Calculated properties

Q: What does RPA@r2SCAN give for the Hg-Cu compound HgCu₅ (P4/mmm, No. 123)?
A: The relative energy vs. the P6̄2m polymorph is 2.68 meV atom⁻¹.

Q: What does WC give for MgAgAs-type AuScSn (remark: doubtful: it includes the strain energy of another functional's geometry)?
A: The relative energy vs. the P6̄2m polymorph is -133.7 meV atom⁻¹.

Task: estimate the r2SCAN+SOC result for the hafnium ruthenium germanide HfRuGe (Pnma, No. 62) (remark: doubtful: it includes the strain energy of another functional's geometry).
Answer: relative energy vs. the P6̄2m polymorph 42.50 meV atom⁻¹

Task: estimate the DFT-LDA result for dipotassium disulfide (KS) (P6₃/mmc, No. 194) (initialized in the wurtzite phase) (remark: doubtful: it includes the strain energy of another functional's geometry).
Answer: relative energy vs. the P6̄2m polymorph 797.2 meV atom⁻¹

Task: estimate the DFT-LDA result for the barium antimonide BaSb (P6₃/mmc, No. 194) (remark: doubtful: it includes the strain energy of another functional's geometry).
Answer: relative energy vs. the P6̄2m polymorph 347.0 meV atom⁻¹

Task: estimate the optB88-vdW result for the Ca-In compound Ca₂In (Cmc2₁, No. 36) (remark: doubtful: it includes the strain energy of another functional's geometry).
Answer: relative energy vs. the P6̄2m polymorph 97.74 meV atom⁻¹